Calculated properties

amorphous InGaZnO$_{4}$ with a low mass density of 5.53 g cm⁻³, Ga atom (bonded to 4 O; 3.93 Å from the defect) at an O vacancy (charge +2; the missing O was bonded to 1 In, 1 Ga and 1 Zn; nearest metals Zn at 2.4 Å, In at 2.5 Å, Ga at 2.7 Å, Zn at 3.0 Å and In at 3.2 Å)
functional: HSE06 on r2SCAN geometries
remark: such values missed their lab check; a learned potential made the glass
⁷¹Ga QCC (C_Q): 18.7 MHz